{"formula": "K2ZrTeO6", "sg": "Fm-3m", "xc": "LDA+U", "static ε_r": 17}